DFT results

According to Tersoff (force field), hexagonal-diamond germanium in #194 (2H diamond input geometry) has a Debye temperature from elastic constants of 383.4 K. Experiment gives Ge (phase not stated) a Debye temperature of 374 K (low-temperature value).

At the PET-OMAD-S+D3(BJ) (machine-learned potential) level, trigonal HgZnSe2 in #156 (P3m1-type order, 38% pairs of dissimilar atoms) shows a Debye temperature from elastic constants of 184.2 K.

According to SevenNet-l3i5 (machine-learned potential), monoclinic Al7P4As2Sb in #8 has a Debye temperature from elastic constants of 390.5 K.

At the PBE+rVV10L level, beta-cobalt metal shows a Debye temperature from elastic constants of 512.9 K. As measured, Co (Fm-3m) has a Debye temperature of 410 K (cubic).

At the PBEsol level, CoAgAl in I4mm shows a Debye temperature from elastic constants of 397.4 K.

According to r2SCAN, wurtzite cadmium(II) telluride has a Debye temperature from elastic constants of 160.7 K. In the lab, CdTe (zincblende, F-43m) shows a Debye temperature of 160 K (calorimetric, low-temperature limit).

According to PBEsol, trigonal VWN2 in #164 has a Debye temperature from elastic constants of 716.9 K.

At the PBEsol level, HgZnS2 in P63mc shows a Debye temperature from elastic constants of 226.2 K.